Ho4Co3Ga16 (space group P4/mmm); r²SCAN; unscreened Drude plasma energy: 2.76 eV; unscreened plasma energy (minimum over polarisation directions): 1.58 eV; lowest plasmon energy: 14.88 eV; opaque-surface solar absorptance α_sol: 41 %; T_lum (film thickness 10 nm): 15 %; bandwidth of hyperbolic dispersion: 0.00 eV
Y2IrAuIn4 (space group Amm2); r²SCAN; unscreened Drude plasma energy: 3.64 eV; unscreened plasma energy (minimum over polarisation directions): 2.77 eV; lowest plasmon energy: 12.59 eV; plasmonic figure of merit −ε′/ε″ at 633 nm: 0.01; opaque-surface solar absorptance α_sol: 45 %; T_lum (film thickness 10 nm): 23 %
Ni3PtGa3Al (space group R3); r²SCAN; unscreened Drude plasma energy: 3.07 eV; lowest plasmon energy: 17.91 eV; opaque-surface solar absorptance α_sol: 45 %; T_lum (film thickness 10 nm): 21 %; bandwidth of hyperbolic dispersion: 0.00 eV; average imaginary part of the interband relative permittivity (800–2500 nm): 37
HfTiCSe (space group R3m); r²SCAN; unscreened Drude plasma energy: 1.96 eV; unscreened plasma energy (minimum over polarisation directions): 1.56 eV; lowest plasmon energy: 21.31 eV; opaque-surface solar absorptance α_sol: 53 %; T_lum (film thickness 10 nm): 39 %; bandwidth of hyperbolic dispersion: 0.00 eV